DFT results

According to r2SCAN+rVV10, amorphous Ge43Te38Se19 (remark: a learned potential made the glass; its conductivities tend to be high) has a Cahill-Pohl minimum thermal conductivity at 300 K of 0.30 W m-1 K-1, a Cahill–Pohl κ_min in the high-temperature limit of 0.31 W m-1 K-1, a longitudinal speed of sound of 2.55 km s⁻¹ and a transverse elastic wave velocity of 1.42 km s⁻¹.

At the r2SCAN+rVV10 level, antimony-tellurium-sulfur glass (40 at.% Sb, 10 at.% Te and 50 at.% S) (remark: a learned potential made the glass; this method failed its lab check; its conductivities tend to be low) shows an Allen–Feldman thermal conductivity κAF at T = 600 K of 0.205 W m-1 K-1.

At the DFT-HSE06 level, the P(O) defect in tantalum-oxygen glass (28.6 at.% Ta and 71.4 at.% O) (⟨…⟩ over sites) (remark: this method failed its lab check; a learned potential made the glass) shows a defect U_eff, charge state 0 of -0.39 eV.

At the r2SCAN+rVV10 level, amorphous Zr62Ta24Hf14 oxide (remark: a learned potential made the glass) shows a mass density ρm of 6.80 g/cm^3.

At the DFT-HSE06 level, the P(O) defect in lanthanum-aluminum-oxygen glass (20 at.% La, 20 at.% Al and 60 at.% O) (⟨…⟩ over sites) (remark: this method missed its lab check; a learned potential made the glass) shows an unrelaxed charge transition level from E_VBM, 0 → +1 in the 0 geometry of 0.72 eV, a vertical trap depth below the conduction band edge for q = 0 → +1 of 4.54 eV, an unrelaxed charge transition level from E_VBM, 0 → -1 in the 0 geometry of 3.71 eV, a vertical trap depth below the conduction band edge for q = 0 → -1 of 1.56 eV, an unrelaxed charge transition level from E_VBM, -1 → 0 in the -1 geometry of 1.51 eV and a vertical trap depth below the conduction band edge for q = -1 → 0 of 3.76 eV.

According to r2SCAN+rVV10, Si-Ca-O-N glass (cation ratio Si:Ca = 63:37, N/(N+O) = 0.48) (remark: a learned potential made the glass) has a harmonic specific heat at 500 K of 0.904 kJ/(kg K) and a harmonic specific heat at 600 K of 0.954 kJ/(kg K).

According to r2SCAN+rVV10, amorphous Si33Te67 (remark: a learned potential made the glass; this method failed its lab check; its conductivities tend to be low) has a diffuson thermal conductivity (Allen-Feldman) at 300 K of 0.118 W m-1 K-1 and a thermal diffusivity at 300 K of 0.112 mm²/s.

At the r2SCAN+rVV10 level, Hf0.58Si0.25Nb0.17Ox glass (remark: a learned potential made the glass) shows a harmonic specific heat at 100 K of 0.142 kJ/(kg K), a harmonic specific heat at 150 K of 0.212 kJ/(kg K), a harmonic specific heat at 200 K of 0.267 kJ/(kg K), a harmonic specific heat at 250 K of 0.310 kJ/(kg K), a harmonic specific heat at 300 K of 0.343 kJ/(kg K) and a harmonic specific heat at 400 K of 0.388 kJ/(kg K).

According to r2SCAN+rVV10, Li2O-GeO2 glass (30 mol% Li2O, balance GeO2) (remark: a learned potential made the glass) has an average Born effective charge of Ge of 3.27 e, an average Born effective charge of Li of 1.08 e and an average Born effective charge of O of -1.73 e.

According to DFT-HSE06, the V(Al) defect in zirconium-aluminum-oxygen glass (18.2 at.% Zr, 18.2 at.% Al and 63.6 at.% O) (remark: this method missed its lab check; a learned potential made the glass) has a σ[ε_vert(-2→-3) − E_VBM] over sites of 0.29 eV.

According to r2SCAN+rVV10, Al0.61Mg0.17P0.14Si0.08Ox glass (remark: a learned potential made the glass) has a harmonic specific heat at 100 K of 0.247 kJ/(kg K), a harmonic specific heat at 150 K of 0.417 kJ/(kg K), a harmonic specific heat at 200 K of 0.564 kJ/(kg K), a harmonic specific heat at 250 K of 0.685 kJ/(kg K), a harmonic specific heat at 300 K of 0.782 kJ/(kg K) and a harmonic specific heat at 400 K of 0.919 kJ/(kg K).

According to r2SCAN+rVV10, Si0.493B0.288N0.219:H glass (27 at.% H, mass density 2.011 g cm⁻³) (remark: a learned potential made the glass; this method failed its lab check; its conductivities tend to be low) has an Allen–Feldman thermal conductivity κAF at T = 600 K of 0.723 W m-1 K-1.